DFT results

- sinoite (disilicon dinitride oxide), silicon–oxygen divacancy, charge -1, spin 1/2, about C1 symmetry, nucleus: N with 3 Si at 1.71 to 1.76 Å, 2.66 Å from the atom with the most spin: DFT-HSE06 p-orbital spin population in the atom's PAW sphere 0.029 electrons
- α-quartz SiO2 (P3221), N on O's site next to P on Si's site, charge -1, spin 1/2, about C1 symmetry, nucleus: O with 1 Si at 1.60 Å and 1 P at 1.79 Å, 1.79 Å from the atom with the most spin: DFT-HSE06 (remark: this charge is never the stable one) p-orbital spin population in the atom's PAW sphere 0.150 electrons
- wurtzite AlN (P63mc), As on Al's site, charge -3, spin 1/2, about C1 symmetry, nucleus: N with 3 Al at 1.79 to 1.81 Å, 2.57 Å from the atom with the most spin: DFT-HSE06 (remark: this charge is never the stable one) p-orbital spin population in the atom's PAW sphere 0.115 electrons
- monoclinic HfZrO4 (HZO) (Pc, monoclinic), substitutional Fe on the Hf site, polar orthorhombic phase, Hf and Zr in alternate (001) planes, charge -1, spin 5/2, about C1 symmetry, nucleus: O with 1 Fe at 2.10 Å, 2 Zr at 2.13 to 2.29 Å and 1 Hf at 2.23 Å, 2.1 Å from the atom with the most spin: DFT-HSE06 p-orbital spin population in the atom's PAW sphere 0.064 electrons
- monoclinic InGaZnO4 (IGZO) (P2/m, monoclinic), oxygen–indium divacancy, Ga and Zn ordered in rows, charge 0, spin 1/2, on the In site with 6 O at a mean 2.19 Å and the O site with 3 In and 1 Zn at a mean 2.12 Å, about Cs symmetry, nucleus: O with 1 Zn at 2.02 Å and 2 In at 2.22 Å, with the most spin: DFT-HSE06 p-orbital spin population in the atom's PAW sphere 0.724 electrons
- bixbyite indium(III) oxide (Ia-3, cubic), substitutional Fe on the In site, charge 0, spin 5/2, on the In site with 6 O at a mean 2.19 Å, about C2 symmetry, nucleus: O with 3 In at 2.12 to 2.19 Å and 1 Fe at 2.16 Å, 2.16 Å from the atom with the most spin, mean of 2 alike: DFT-HSE06 p-orbital spin population in the atom's PAW sphere 0.066 electrons
- wurtzite ZnO (P63mc), Ag on Zn's site, charge +1, spin 1, about Cs symmetry, nucleus: O with 3 Zn at 2.02 Å and 1 Ag at 2.13 Å, 2.13 Å from the atom with the most spin, mean of 2 alike: DFT-HSE06 p-orbital spin population in the atom's PAW sphere 0.350 electrons
- monoclinic HfO2 (P21/c), Au on Hf's site, charge -2, spin 1/2, about C1 symmetry, nucleus: O with 2 Hf at 1.98 to 2.10 Å and 1 Au at 2.06 Å, 2.06 Å from the atom with the most spin: DFT-HSE06 p-orbital spin population in the atom's PAW sphere 0.076 electrons
- beta-gallium(III) oxide, complex formed by substitutional F on the O site and substitutional C on the O site, charge 0, spin 1/2, on the O site with 3 Ga at a mean 1.91 Å and the O site with 3 Ga at a mean 1.87 Å, about C1 symmetry, nucleus: O with 3 Ga at 1.84 to 1.95 Å, 2.81 Å from the atom with the most spin: DFT-HSE06 (remark: this charge is never the stable one) p-orbital spin population in the atom's PAW sphere 0.029 electrons
- tetragonal HfSiO4 (hafnium silicate) (I41/amd, tetragonal), complex formed by the H interstitial and substitutional N on the O site, charge +1, spin 1/2, about C1 symmetry, nucleus: O with 1 Si at 1.64 Å and 2 Hf at 2.14 to 2.29 Å, 2.64 Å from the atom with the most spin: DFT-HSE06 (remark: this charge is never the stable one) p-orbital spin population in the atom's PAW sphere 0.021 electrons
- α-Al2O3 (R-3c), Cl on O's site next to a vacancy of O, charge 0, spin 1/2, about C1 symmetry, nucleus: O with 4 Al at 1.82 to 2.04 Å, 3.31 Å from the atom with the most spin: DFT-HSE06 p-orbital spin population in the atom's PAW sphere 0.022 electrons
- alpha-quartz GeO2 (P3121), N on O's site, charge 0, spin 1/2, about C1 symmetry, nucleus: O with 2 Ge at 1.74 to 1.75 Å, 2.89 Å from the atom with the most spin: DFT-HSE06 p-orbital spin population in the atom's PAW sphere 0.018 electrons